First-principles data

Formula & Symmetry & Case & Method & Result \\
\hline
CsCl-type ruthenium monoaluminide & - & - & LDA & average DOS within approximately ±0.2 eV of the Fermi level 0.808 states/eV per atom; average v$_{F}$ 5.499 10⁵ m/s \\
TaSi$_{3}$C$_{4}$ & Pm & - & r2SCAN & average DOS within approximately ±0.2 eV of the Fermi level 0.200 states/eV per atom \\
In-Sn compound InSn & Cmme & at 1 GPa & PBEsol & average DOS within approximately ±0.2 eV of the Fermi level 0.469 states/eV per atom; average v$_{F}$ 10.33 10⁵ m/s \\
PbNbCSn & P3m1 & at 3 GPa & PBE & average DOS within approximately ±0.2 eV of the Fermi level 0.664 states/eV per atom; average v$_{F}$ 3.765 10⁵ m/s \\
strontium titanium ruthenium oxide (Sr$_{2}$TiRuO$_{6}$) & I4/m & (001) plane strained biaxially by +2.4%, remaining dimensions unchanged & LDA & average DOS within approximately ±0.2 eV of the Fermi level 0.365 states/eV per atom; spin polarization near E$_{F}$ -35.31 %; highest spin moment of any atom 1.209 Bohr magnetons \\
TiReS4 & P-6m2 & at 1 GPa & PBE & average DOS within approximately ±0.2 eV of the Fermi level 0.723 states/eV per atom \\
Pb$_{2}$SbNbO$_{6}$ & P4/mmm & - & PBEsol & average DOS within approximately ±0.2 eV of the Fermi level 0.224 states/eV per atom \\
AgCuIn & I4mm & +1% uniaxial strain along [001], other dimensions held & PBE & average DOS within approximately ±0.2 eV of the Fermi level 0.257 states/eV per atom; average v$_{F}$ 11.77 10⁵ m/s \\